{"formula": "gas-phase ligand exchange Ru(C2H5)Cp(CO)2 + SiH2I2 → RuCpI(CO)2 + SiH2ICH2CH3", "xc": "ωB97X-D3(BJ)", "newly formed Ru–I bond distance in product 1 [angstrom]": 2.65, "first-product Mayer bond order for the newly created Ru–I bond": 0.92, "Hirshfeld charge of Ru in the first product [e]": 0.29, "newly formed Si–C bond distance in product 2 [angstrom]": 1.86, "Si-C Mayer BO (bond formed, product 2)": 1.09, "q(Si) (Hirshfeld, second product) [e]": 0.30}